Calculated properties

With r2SCAN, we obtain for Ti substituting for Mo at the coincidence interface of tetragonal MoSi2(110) with bcc Ta(110) (one solute atom per 1.06 nm², matched at 3:7 surface cells, rotated by 24.7°, Ta strained by 1.4% and -3.1%) (remark: not checked against measurements; an idealized interface, with no sites tried inside the Ta; the conductor would break within itself first) a free-surface segregation energy from a substitutional site in bulk MoSi2 (negative if bound) (solute on the MoSi2 fracture surface) of -0.86 eV.